## gas-phase insertion Pt(CH3)2(cod) + SiHCl → Pt(SiHClCH3)(CH3)(cod), cod: 1,5-cyclooctadiene
ωB97X-D3(BJ) results
bond length r(Pt–C) (reactant 1, reacting bond): 2.06 Å
MBO(Pt–C) for the reacting bond in the first reactant: 0.93
Hirshfeld atomic charge on platinum in reactant 1: 0.36 e

## transition state of the gas-phase insertion Pt(CH3)3Cp + SiHCl → Pt(SiHClCH3)(CH3)2Cp, singlet-state reaction
ωB97X-D3(BJ) results
Pt···C separation in the bond undergoing cleavage: 2.09 Å
Pt-C Mayer bond order (breaking bond): 0.87
incipient Pt–Si bond distance: 2.61 Å
Pt–Si Mayer bond order (forming bond): 0.46
incipient Si–C bond distance: 2.69 Å
Si–C Mayer bond order (forming bond): 0.19

## transition state of the gas-phase protolysis Pt(CH3)Cp(OH)2 + H2O → PtCp(OH)3 + CH4, singlet-state reaction
ωB97X-D3(BJ) results
Pt···C separation in the bond undergoing cleavage: 2.29 Å
Pt-C Mayer bond order (breaking bond): 0.47
H···O separation in the bond undergoing cleavage: 1.33 Å
H-O Mayer bond order (breaking bond): 0.40
incipient Pt–O bond distance: 2.10 Å
Pt–O Mayer bond order (forming bond): 0.56

## reactant complex of the gas-phase ligand exchange Pt(CH3)3Cp + AlCl3 → Pt(CH3)3Cl + AlCpCl2, multiplicity = 1
ωB97X-D3(BJ) results
platinum–carbon distance for the bond that the reaction cleaves: 2.35 Å
platinum-carbon bond order from Mayer analysis for the bond that the reaction breaks: 1.13
aluminum–chlorine distance for the bond that the reaction cleaves: 2.10 Å
aluminum-chlorine bond order from Mayer analysis for the bond that the reaction breaks: 1.16
Pt–Cl distance (bond formed in the reaction): 5.28 Å
Mayer bond order of the Pt–Cl bond formed in the reaction: 0.00

## transition state of the gas-phase ligand exchange PtH(MeCp)(CH3)2 + BH3 → PtH2(MeCp)(CH3) + BH2CH3, singlet-state reaction
ωB97X-D3(BJ) results
Pt···C separation in the bond undergoing cleavage: 2.09 Å
Pt-C Mayer bond order (breaking bond): 0.80
B···H separation in the bond undergoing cleavage: 1.21 Å
B-H Mayer bond order (breaking bond): 0.86
incipient Pt–H bond distance: 2.14 Å
Pt–H Mayer bond order (forming bond): 0.07